Ra<sub>2</sub>NiO<sub>6</sub>H<sub>6</sub> [P2<sub>1</sub>/c] by r²SCAN+U -> max. atomic-sphere spin moment m<sub>s</sub> 1.73 μB, mean spin splitting ⟨ΔE<sub>s</sub>⟩ of the filled bands (topmost 1 eV) 0.012 eV, average spin splitting in the lowest 1 eV of unoccupied states 0.011 eV, energy difference E<sub>non</sub>-AM − E<sub>AM</sub> between the most stable non-altermagnetic and altermagnetic orders 0.2 meV per magnetic atom
barium strontium iron oxide Ba<sub>3</sub>SrFe<sub>2</sub>O<sub>9</sub> [P-3m1] by r²SCAN+U -> max. atomic-sphere spin moment m<sub>s</sub> 2.76 μB
intermetallic CePdHg [P-62m] by DFT-r2SCAN -> max. atomic-sphere spin moment m<sub>s</sub> 0.96 μB
strontium iron iodide SrFe<sub>2</sub>I<sub>8</sub> [C2/m] by r²SCAN+U+rVV10 -> max. atomic-sphere spin moment m<sub>s</sub> 3.81 μB